Task: estimate the ωB97M-V//PBE0-D3(BJ) result for gaseous Mn(allyl)2 (remark: a ground state's spin is unsure).
Answer: energy of the sextet relative to the quartet 3.7 kJ/mol